Computed values

[r2SCAN+rVV10] slab model of the tetragonal Hf0.5Zr0.5O2 (101) surface (P42/nmc, free-standing, 6 cation layers), indexed on a 3.6 × 3.6 × 5.2 Å cell, Hf and Zr in alternate planes, with 2 H2O taken up on each face, doped with 2 La for Hf and 1 O vacancy per 45 Å² cell, dopants in the second cation layer at the face with the higher vacuum level before doping (remark: not checked against measurements): La solution energy with hexagonal La2O3 as reactant and monoclinic HfO2 as product = -0.166 eV per La
[r2SCAN on r2SCAN+rVV10 geometries] free-standing HfO2 slab (parent phase: polar orthorhombic Pca21, orientation: (100), cation layers: 6), polar axis c, 1×2 cell, bare, doped with 1 La for Hf and 1 F for O per 51 Å² cell, dopants in the outermost cation layer (remark: not checked against measurements; the doped film is only metastable): La doping energy relative to hexagonal La2O3 and HF as reactants and monoclinic HfO2 and H2O as products = -2.641 eV per La, doping-induced change in the vacuum level difference (dopant-side surface minus opposite surface) = -1.02 eV
[r2SCAN+rVV10] a free-standing (101) film of 6 cation layers cut from tetragonal (P42/nmc) ZrO2, indexed on a 3.6 × 3.6 × 5.2 Å cell, with 2 H2O taken up on each face, doped with 2 La for Zr and 1 O vacancy per 45 Å² cell, dopants in the second cation layer (remark: not checked against measurements; includes a lasting rearrangement of the host): La solution energy with hexagonal La2O3 as reactant and monoclinic ZrO2 as product = -0.131 eV per La